Simulation summary

SrYb2O4 [#62] by r²SCAN → 5d orbital population per Yb atom (occupied states) 1.2, ytterbium 5d band centre (filled states only, valence band top at zero) -3.11 eV, 4f orbital population per Yb atom (occupied states) 13.1, ytterbium 4f band centre (filled states only, valence band top at zero) -1.59 eV, 2p orbital population per O atom (occupied states) 5.0, oxygen 2p band centre (filled states only, valence band top at zero) -2.51 eV
Rh4SnAs3 [#44] by r²SCAN → 4d orbital population per Rh atom (occupied states) 8.3, occupied Rh 4d band center relative to the Fermi level -3.02 eV, 5s orbital population per Sn atom (occupied states) 1.4, occupied Sn 5s band center relative to the Fermi level -7.90 eV, 5p orbital population per Sn atom (occupied states) 2.4, occupied Sn 5p band center relative to the Fermi level -3.55 eV
CsLiLa2O4 [Cmcm] by r²SCAN → 5p orbital population per Cs atom (occupied states) 5.9, cesium 5p band centre (filled states only, valence band top at zero) -7.31 eV, 5d orbital population per La atom (occupied states) 1.2, lanthanum 5d band centre (filled states only, valence band top at zero) -1.56 eV, 4f orbital population per La atom (occupied states) 0.2, lanthanum 4f band centre (filled states only, valence band top at zero) -0.76 eV
Ca2SnVO6 [P21/c] by r2SCAN+U → 2p orbital population per O atom (occupied states) 5.1, oxygen 2p band centre (filled states only, valence band top at zero) -3.35 eV
Rb4BeH6 [#8] by r²SCAN → 4p orbital population per Rb atom (occupied states) 6.0, rubidium 4p band centre (filled states only, valence band top at zero) -10.71 eV, 1s orbital population per H atom (occupied states) 1.4, hydrogen 1s band centre (filled states only, valence band top at zero) -1.28 eV
La2CoGe3 [#191] by r²SCAN → 5d orbital population per La atom (occupied states) 2.1, occupied La 5d band center relative to the Fermi level -2.35 eV, 4f orbital population per La atom (occupied states) 0.2, occupied La 4f band center relative to the Fermi level -1.62 eV, 3d orbital population per Co atom (occupied states) 7.9, occupied Co 3d band center relative to the Fermi level -1.85 eV
CsNaOs2O8 [#164] by r²SCAN → 5p orbital population per Cs atom (occupied states) 6.0, cesium 5p band centre (filled states only, valence band top at zero) -8.43 eV, 5d orbital population per Os atom (occupied states) 4.8, osmium 5d band centre (filled states only, valence band top at zero) -7.51 eV, 2p orbital population per O atom (occupied states) 4.7, oxygen 2p band centre (filled states only, valence band top at zero) -5.04 eV
CaLa2Te3 [#164] by r2SCAN+rVV10 → 5d orbital population per La atom (occupied states) 2.2, 4f orbital population per La atom (occupied states) 0.2, occupied La 4f band center relative to the Fermi level -2.19 eV, 5s orbital population per Te atom (occupied states) 1.7, occupied Te 5s band center relative to the Fermi level -12.25 eV, 5p orbital population per Te atom (occupied states) 4.7
La2Pd4AgGa3 [P-4m2] by r²SCAN → 5d orbital population per La atom (occupied states) 1.9, occupied La 5d band center relative to the Fermi level -2.50 eV, 4f orbital population per La atom (occupied states) 0.2, occupied La 4f band center relative to the Fermi level -1.93 eV, 4d orbital population per Pd atom (occupied states) 9.3, occupied Pd 4d band center relative to the Fermi level -3.33 eV
Y5Pd2Te2 [Cmce] by r2SCAN+rVV10 → 4d orbital population per Y atom (occupied states) 2.0, occupied Y 4d band center relative to the Fermi level -2.24 eV, 4d orbital population per Pd atom (occupied states) 9.2, occupied Pd 4d band center relative to the Fermi level -3.54 eV, 5s orbital population per Te atom (occupied states) 1.7, occupied Te 5s band center relative to the Fermi level -12.44 eV
Y4RhIn12 [#229] by r²SCAN → 4d orbital population per Y atom (occupied states) 2.2, occupied Y 4d band center relative to the Fermi level -2.17 eV, 4d orbital population per Rh atom (occupied states) 8.5, occupied Rh 4d band center relative to the Fermi level -2.44 eV, 5s orbital population per In atom (occupied states) 1.1, occupied In 5s band center relative to the Fermi level -5.69 eV
MgFeB4 [#55] by r²SCAN → 3d orbital population per Fe atom (occupied states) 6.8, occupied Fe 3d band center relative to the Fermi level -2.71 eV, 2p orbital population per B atom (occupied states) 2.8, occupied B 2p band center relative to the Fermi level -4.95 eV
Sr3Ce2UN6 [C2/m] by r²SCAN → 5f orbital population per U atom (occupied states) 2.6, occupied U 5f band center relative to the Fermi level -1.65 eV, 2p orbital population per N atom (occupied states) 4.1, occupied N 2p band center relative to the Fermi level -2.70 eV
Er3Cu3Sb4 [#220] by r²SCAN → 5p orbital population per Sb atom (occupied states) 3.8, antimony 5p band centre (filled states only, valence band top at zero) -2.98 eV
GaTeS3 [#14] by r2SCAN+rVV10 → 4s orbital population per Ga atom (occupied states) 1.0, gallium 4s band centre (filled states only, valence band top at zero) -7.85 eV, 4p orbital population per Ga atom (occupied states) 1.7, 5s orbital population per Te atom (occupied states) 1.9, tellurium 5s band centre (filled states only, valence band top at zero) -11.51 eV, 5p orbital population per Te atom (occupied states) 3.3
BiScTe3 [#160] by r2SCAN+rVV10 → 6s orbital population per Bi atom (occupied states) 2.0, bismuth 6s band centre (filled states only, valence band top at zero) -11.22 eV, 6p orbital population per Bi atom (occupied states) 2.6, 3d orbital population per Sc atom (occupied states) 1.7, scandium 3d band centre (filled states only, valence band top at zero) -2.16 eV, 5s orbital population per Te atom (occupied states) 1.8
Ti2CrNiIr2Al2 [#115] by r²SCAN → 3d orbital population per Ti atom (occupied states) 2.9, occupied Ti 3d band center relative to the Fermi level -2.81 eV, 3d orbital population per Cr atom (occupied states) 5.2, occupied Cr 3d band center relative to the Fermi level -2.32 eV, 3d orbital population per Ni atom (occupied states) 8.9, occupied Ni 3d band center relative to the Fermi level -2.47 eV
TaRuPdPt [#47] by r²SCAN → 5d orbital population per Ta atom (occupied states) 3.7, occupied Ta 5d band center relative to the Fermi level -3.51 eV, 4d orbital population per Ru atom (occupied states) 7.4, occupied Ru 4d band center relative to the Fermi level -2.53 eV, 4d orbital population per Pd atom (occupied states) 9.1, occupied Pd 4d band center relative to the Fermi level -3.94 eV
CaCo2Zn9 [#141] by r²SCAN → 3d orbital population per Co atom (occupied states) 8.1, occupied Co 3d band center relative to the Fermi level -1.99 eV, 3d orbital population per Zn atom (occupied states) 10, occupied Zn 3d band center relative to the Fermi level -7.57 eV
AgAu9Sn2 [#2] by r²SCAN → 5p orbital population per Sn atom (occupied states) 2.6, occupied Sn 5p band center relative to the Fermi level -3.57 eV
Li3PaNp2Te6 [#12] by r2SCAN+rVV10 → 6d orbital population per Pa atom (occupied states) 2.5, 5f orbital population per Pa atom (occupied states) 1.9, occupied Pa 5f band center relative to the Fermi level -0.94 eV, 6d orbital population per Np atom (occupied states) 2.1, 5f orbital population per Np atom (occupied states) 4.2, occupied Np 5f band center relative to the Fermi level -1.55 eV
CuSO4 [#2] by r2SCAN+U → 3d orbital population per Cu atom (occupied states) 9.2, copper 3d band centre (filled states only, valence band top at zero) -3.44 eV, 3p orbital population per S atom (occupied states) 1.2, sulfur 3p band centre (filled states only, valence band top at zero) -6.57 eV, 2p orbital population per O atom (occupied states) 4.9, oxygen 2p band centre (filled states only, valence band top at zero) -3.34 eV
La2Pd6AsP [#59] by r²SCAN → 5d orbital population per La atom (occupied states) 1.8, occupied La 5d band center relative to the Fermi level -3.08 eV, 4f orbital population per La atom (occupied states) 0.2, occupied La 4f band center relative to the Fermi level -2.72 eV, 4d orbital population per Pd atom (occupied states) 9.2, occupied Pd 4d band center relative to the Fermi level -3.53 eV
Ni4IrPt4 [#139] by r²SCAN → 3d orbital population per Ni atom (occupied states) 8.7, occupied Ni 3d band center relative to the Fermi level -2.21 eV, 5d orbital population per Ir atom (occupied states) 7.9, occupied Ir 5d band center relative to the Fermi level -3.60 eV, 5d orbital population per Pt atom (occupied states) 9.0, occupied Pt 5d band center relative to the Fermi level -3.73 eV